* GeSb₂Se₅ [No. 11]: HSE06+D3 net magnetic moment μ 0.00 μB per atom
* F₁₂FeMn₃V₂ [No. 3]: r2SCAN+U net magnetic moment μ 0.72 μB per atom
* Cu₃F₂O₂ [No. 14]: r2SCAN+U+rVV10 net magnetic moment μ 0.00 μB per atom
* Cl₇FrW [No. 4]: DFT-r2SCAN net magnetic moment μ 0.00 μB per atom
* Bi3O4 [P1]: r2SCAN+rVV10 net magnetic moment μ 0.00 μB per atom
* FFeLiO₄S [No. 1]: r2SCAN+U (remark: the magnetic order is undecided) net magnetic moment μ 0.12 μB per atom
* CoMoN₂ [No. 194]: DFT-r2SCAN net magnetic moment μ 0.00 μB per atom
* Cs5BaMg6Mn6Bi12 [Pmm2]: DFT-r2SCAN net magnetic moment μ 0.83 μB per atom
* FeHfNS2 [P-3m1]: r2SCAN+rVV10 (remark: the magnetic order is undecided) net magnetic moment μ 0.00 μB per atom
* GaNi₂Ta₃ [No. 2]: DFT-r2SCAN net magnetic moment μ 0.00 μB per atom
* BaO₄SrZr [No. 113]: DFT-r2SCAN net magnetic moment μ 0.00 μB per atom
* As₂Co₃O₈ [No. 166]: r2SCAN+U net magnetic moment μ 0.00 μB per atom
* Cd₄GeSe₄Te₂ [No. 9]: HSE06+D3 net magnetic moment μ 0.00 μB per atom
* I₇ScTe [No. 156]: r2SCAN+rVV10 net magnetic moment μ 0.00 μB per atom
* Lu₂O₅Ru [No. 14]: DFT-r2SCAN net magnetic moment μ 0.00 μB per atom
* Ca₂Ti [No. 13]: optB86b-vdW (remark: the magnetic order is undecided) net magnetic moment μ 0.00 μB per atom